Simulation summary

With r²SCAN+rVV10, we obtain for tricarbonyl(trimethylenemethane)ruthenium adsorbed on a full inhibitor layer of aniline (bound by aniline → C6H6N* + ½ H2; 3.7 per nm²) on bare Cu(110) surface (1.08 nm² cell) (remark: not checked against measurements) an adsorption energy for molecular (undissociated) adsorption, negative if favourable of -0.65 eV. With optB88-vdW//r²SCAN+rVV10, we obtain for H2 adsorbed on a full inhibitor layer of methanesulfonic acid (bound by MeSO3H → CH3SO3* + ½ H2; 5.6 per nm²) on pristine TiN(100) (1.78 nm² cell) (remark: r2SCAN+rVV10 missed its lab check on layers' densities and losses) an adsorption energy for molecular (undissociated) adsorption, negative if favourable of -0.08 eV.